Simulation summary

According to PBEsol+SOC, cubic Co1 Cu1 Ir1 W1 in F-43m (at 6 GPa) has a magnetization M of 0.25 μB/atom.
According to PBEsol+SOC, hexagonal Fe1 Ni1 Si1 in P6_3/mmc has a magnetization M of 0.51 μB/atom.
According to hybrid DFT (HSE06), tetragonal Cu1 Dy1 O1 Se1 in P4/nmm (-2.25% biaxial strain in the (100) plane) has a magnetization M of 1.25 μB/atom.
According to MGGAC, monoclinic Ca1 Cl4 Mn1 in P2/m has a magnetization M of 0.83 μB/atom.
At the AK13 level, tetragonal Ag2 Co1 S4 Sn1 in I-4 (+1% biaxial strain in the (001) plane) shows a magnetization M of 0.00 μB/atom.
At the DFT (r2SCAN) level, orthorhombic Co4 Fe2 Ge1 Si3 in Pmm2 (-1% uniaxial strain along [001]) shows a magnetization M of 0.61 μB/atom.
At the BEEF-vdW level, tetragonal Cr1 Cs2 F2 I4 in I4/mmm shows a magnetization M of 0.27 μB/atom.
According to rVV10, cubic Al1 Co2 Si1 in Fm-3m (spins alternating (110) planes) has a magnetization M of 0.00 μB/atom.
At the DFT (LDA) level, rhombohedral Sn1 U1 in R-3m (+2.4% uniaxial strain along [0001]) shows a magnetization M of 0.88 μB/atom.
At the DFT (r2SCAN) level, monoclinic Cl6 Ge1 Mn2 in C2/m shows a magnetization M of 1.11 μB/atom.
According to DFT (r2SCAN), tetragonal Sn1 Ti2 V1 in P4_2/mmc has a magnetization M of 0.00 μB/atom.
According to DFT-PBEsol, monoclinic Ag2 Cr2 S6 Sn1 in C2/m (C2/m order with 67% unlike pairs) has a magnetization M of 0.55 μB/atom.
At the DFT (r2SCAN) level, MnFe2Ga in P4/mmm (remark: not the ground state) shows a magnetization M of 1.23 μB/atom.
At the DFT-PBEsol level, Mn3Al5 in Cmmm shows a magnetization M of 0.00 μB/atom.
According to r2SCAN+rVV10, CrHfCN in Fdd2 has a magnetization M of 0.68 μB/atom.
According to DFT (LDA), hexagonal Fe1 Zn3 Zr2 in P6_3/mmc has a magnetization M of 0.15 μB/atom.